Within r2SCAN+U, bartelkeite (PbFeGe3O7(OH)2·H2O) is found to have an rms vibrational amplitude of lead along a single axis at T = 0 K of 0.037 Å, an rms vibrational amplitude of iron along a single axis at T = 0 K of 0.043 Å, an rms vibrational amplitude of germanium along a single axis at T = 0 K of 0.035 Å, an rms vibrational amplitude of oxygen along a single axis at T = 0 K of 0.060 Å and an rms vibrational amplitude of hydrogen along a single axis at T = 0 K of 0.137 Å.
KAl(CO3)2 [R-3] was studied in r2SCAN meta-GGA, where its rms vibrational amplitude of potassium along a single axis at T = 0 K equals 0.059 Å, its rms vibrational amplitude of aluminum along a single axis at T = 0 K equals 0.046 Å, its rms vibrational amplitude of carbon along a single axis at T = 0 K equals 0.049 Å and its rms vibrational amplitude of oxygen along a single axis at T = 0 K equals 0.058 Å.
Within r2SCAN meta-GGA, Sr(OH)2 [Pnma] is found to have an rms vibrational amplitude of strontium along a single axis at T = 0 K of 0.042 Å, an rms vibrational amplitude of oxygen along a single axis at T = 0 K of 0.068 Å and an rms vibrational amplitude of hydrogen along a single axis at T = 0 K of 0.150 Å.
Within r2SCAN meta-GGA, Ca2BiAlO6 [P2_1/c] is found to have an rms vibrational amplitude of calcium along a single axis at T = 0 K of 0.047 Å, an rms vibrational amplitude of bismuth along a single axis at T = 0 K of 0.026 Å, an rms vibrational amplitude of aluminum along a single axis at T = 0 K of 0.044 Å and an rms vibrational amplitude of oxygen along a single axis at T = 0 K of 0.056 Å.
Sr3Pt2O6 [C2/c] was studied in r2SCAN meta-GGA, where its rms vibrational amplitude of strontium along a single axis at T = 0 K equals 0.040 Å, its rms vibrational amplitude of platinum along a single axis at T = 0 K equals 0.027 Å and its rms vibrational amplitude of oxygen along a single axis at T = 0 K equals 0.056 Å.
Within r2SCAN meta-GGA, NiIr2 [Immm] is found to have an rms vibrational amplitude of nickel along a single axis at T = 0 K of 0.039 Å and an rms vibrational amplitude of iridium along a single axis at T = 0 K of 0.026 Å.
Within r2SCAN+U, Sr4Ca3MnO8 [R-3m] is found to have an rms vibrational amplitude of strontium along a single axis at T = 0 K of 0.038 Å, an rms vibrational amplitude of calcium along a single axis at T = 0 K of 0.046 Å, an rms vibrational amplitude of manganese along a single axis at T = 0 K of 0.062 Å and an rms vibrational amplitude of oxygen along a single axis at T = 0 K of 0.062 Å.
GeO [Pca2_1] was studied in r2SCAN+rVV10, where its rms vibrational amplitude of germanium along a single axis at T = 0 K equals 0.043 Å and its rms vibrational amplitude of oxygen along a single axis at T = 0 K equals 0.060 Å.
Within r2SCAN meta-GGA, SrPdCd2 [Cmcm] is found to have an rms vibrational amplitude of strontium along a single axis at T = 0 K of 0.046 Å, an rms vibrational amplitude of palladium along a single axis at T = 0 K of 0.043 Å and an rms vibrational amplitude of cadmium along a single axis at T = 0 K of 0.044 Å.
CaCd2 [Imma] was studied in r2SCAN meta-GGA, where its rms vibrational amplitude of calcium along a single axis at T = 0 K equals 0.059 Å and its rms vibrational amplitude of cadmium along a single axis at T = 0 K equals 0.046 Å.
LiSr3NbO6 [R-3c] was studied in r2SCAN meta-GGA, where its rms vibrational amplitude of lithium along a single axis at T = 0 K equals 0.122 Å, its rms vibrational amplitude of strontium along a single axis at T = 0 K equals 0.039 Å, its rms vibrational amplitude of niobium along a single axis at T = 0 K equals 0.034 Å and its rms vibrational amplitude of oxygen along a single axis at T = 0 K equals 0.064 Å.
Within r2SCAN+U+rVV10, CdCl2-type NiCl2 [R-3m] is found to have an rms vibrational amplitude of nickel along a single axis at T = 0 K of 0.046 Å and an rms vibrational amplitude of chlorine along a single axis at T = 0 K of 0.053 Å.
Within r2SCAN meta-GGA, K2C2O4·H2O [C2/c] is found to have an rms vibrational amplitude of potassium along a single axis at T = 0 K of 0.064 Å, an rms vibrational amplitude of hydrogen along a single axis at T = 0 K of 0.137 Å, an rms vibrational amplitude of carbon along a single axis at T = 0 K of 0.061 Å and an rms vibrational amplitude of oxygen along a single axis at T = 0 K of 0.077 Å.
L21 Ru2HfSn was studied in r2SCAN meta-GGA, where its rms vibrational amplitude of ruthenium along a single axis at T = 0 K equals 0.031 Å, its rms vibrational amplitude of hafnium along a single axis at T = 0 K equals 0.027 Å and its rms vibrational amplitude of tin along a single axis at T = 0 K equals 0.031 Å.
Within r2SCAN meta-GGA, CaGe(BO3)2 [R-3] is found to have an rms vibrational amplitude of calcium along a single axis at T = 0 K of 0.047 Å, an rms vibrational amplitude of germanium along a single axis at T = 0 K of 0.033 Å, an rms vibrational amplitude of boron along a single axis at T = 0 K of 0.050 Å and an rms vibrational amplitude of oxygen along a single axis at T = 0 K of 0.053 Å.
CsSmMnSe3 [Cmcm] was studied in r2SCAN+rVV10, where its rms vibrational amplitude of cesium along a single axis at T = 0 K equals 0.050 Å, its rms vibrational amplitude of samarium along a single axis at T = 0 K equals 0.038 Å, its rms vibrational amplitude of manganese along a single axis at T = 0 K equals 0.049 Å and its rms vibrational amplitude of selenium along a single axis at T = 0 K equals 0.045 Å.